Calculated properties

wurtzite AlN (P63mc), interstitial Ni, in the lowest form on its migration path by r2SCAN (remark: not checked against measurements) → V_rel (q = 0) 10.9 Å^3
hexagonal wurtzite GaN, (0001) film, ε_xx = ε_yy = +2%, lowest unconstrained switching pathway found, 48 f.u. switched by r2SCAN+rVV10 (remark: not checked against measurements) → barrier height for polarization switching 114.9 meV per formula unit
free-standing (110) slab of polar orthorhombic (Pca21) ZrO₂ with 8 cation layers, polar c axis, 1 × (3 O → 2 N) per 37 Å² cell on each surface by r2SCAN+rVV10 (remark: not checked against measurements) → surface energy (mean of both faces, relative to the crystal and free NH3 and H2O at 0 K) 3.9 J m-2, ΔE vs. bulk m-phase (P21/c) and free NH₃ and H₂O at 0 K 1159.3 meV per cation, energy of the parent bulk crystal relative to the bulk monoclinic (P21/c) phase 34.8 meV per cation, E_sub per 2 N replacing 3 O (bare film reference, NH₃ source, H₂O by-product, negative if favorable) 4.624 eV, absolute vacuum-level difference between the two surfaces 0.01 eV, IE shift vs. bare film (from bulk E_v, avg. of both faces) -0.16 eV
a-In-Ga-O (cation ratio In:Ga = 3:1), In atom (bonded to 6 O; to 5 O without the defect; 3.07 Å from the defect) at an O vacancy (charge +2; the missing O was bonded to 2 In and 1 Ga; nearest metals In at 2.1 Å, Ga at 2.4 Å, In at 2.8 Å, In at 3.1 Å and In at 3.5 Å) by HSE06 on r2SCAN geometries (remark: such values missed their lab check, which had only other elements; a learned potential made the glass; includes a lasting rearrangement of the glass) → ¹¹⁵In nuclear quadrupole coupling constant (C_Q) 232 MHz
the gas-phase dissociation WO2I⁻ → WO2⁻ + I by ωB97M-V//ωB97X-D3(BJ) (remark: not checked against measurements; includes a large, rough spin-orbit shift; spin-contaminated) → ΔE_diss(0 K) 3.81 eV
CH3CH(CH3)NH2 adsorbed on Ni/Si-terminated NiSi(111) by RPBE//rev-vdW-DF2 (remark: the same calculation in rev-vdW-DF2 missed its lab check) → adsorption energy (negative values indicate binding) -0.79 eV, ΔE_f (vs. CH₄(g), NH₃(g), H₂(g)) 1.77 eV
a-HfO₂ with a surface OH coverage of 6.7 per nm², reaction O-H* + Hf(NMe2)4 → O-Hf(NMe2)3* + HNMe2 (Hf(NMe2)4 = tetrakis(dimethylamido)hafnium) at a full inhibitor layer of trimethoxy(propyl)silane (bound by Si(nPr)(OMe)3 + H* → SiC5H13O2* + CH4O; 2.5 per nm²), less one molecule per cell,, 1.19 nm² supercell by ωB97M-V//r2SCAN+rVV10 (remark: not checked against measurements; one patch of a glass that a learned potential made) → reaction energy from the separated reactants to the adsorbed products -1.07 eV, E(separated products) − E(separated reactants) -0.54 eV
adsorbate-free Mo (110) facet, surface Mo atom (bonded to H and 10 Mo, and to 2 C and Mo of the adsorbate; 0.1 Å above the adsorbate-free surface's top heavy atom) beside reacted Mo(C6H6)2 (split into C12H11Mo (on Mo) and H (on Mo)), coverage 0.89 × 10¹⁴ cm⁻² by PBEsol ΔSCF on r2SCAN+rVV10 geometries (remark: its lab check passed, but had no case like this; other products may be lower) → binding energy of the Mo 3d5/2 photoemission line (zero at the Fermi level, calibrated using one measured line) 227.96 eV, molybdenum 3d5/2 core-electron binding energy shift (ΔCEBE) from the same level in the substrate 0.06 eV
MeSH adsorbed on amorphous SiO2 with 2.1 OSiMe3 and 2.1 OH per nm², adsorbed as the whole molecule, 0.69 per square nanometre by r2SCAN+rVV10 (remark: not checked against measurements; distant slab atoms move, so it may depend on the cell's size; one small patch, and a learned potential made the glass; the surface is metastable, as it has a lower form) → E_ads (negative for stable adsorption) -0.52 eV
the gas-phase dissociation RhH(PF3)2⁻ → Rh(PF3)2 + H⁻ by ωB97M-V//ωB97X-D3(BJ) (remark: not checked against measurements) → ΔE_diss(0 K) 3.72 eV
gas-phase elimination of atomic bromine from RhBr(CO)⁺ yielding Rh(CO)⁺ by ωB97M-V//ωB97X-D3(BJ) (remark: not checked against measurements) → ΔE_diss(0 K) 1.44 eV
tetragonal tantalum phosphide (TaP) (I4₁md, No. 109), freestanding 0.65-nm-thick (112)-oriented thin film, 6 atomic planes, top and bottom surfaces differ, upper one terminated by Ta by RPBE on rescaled r2SCAN geometries (remark: functionals differ widely on its moments) → DOS at E_F 0.876 states/(eV atom)